Calculated properties

tetragonal ordered Mg$_{0.5}$Zn$_{0.5}$SiP$_2$ (space group I$\bar{4}$, #82) by PET-OMAD-S (machine-learned potential) → C$_{44}$ 52.66 GPa, Poisson's ratio from the Hill-averaged bulk and shear moduli 0.292, v$_L$ (polycrystal) 6.886 km s⁻¹, polycrystalline shear wave velocity 3.733 km s⁻¹, Debye characteristic temperature from elastic data 458.8 K
triclinic PtSe$_2$Br$_6$ (space group P$\bar{1}$, #2) by PET-OMat-S+D3(BJ) (machine-learned potential) (remark: without LO-TO splitting) → highest optical phonon frequency at Γ 270 cm-1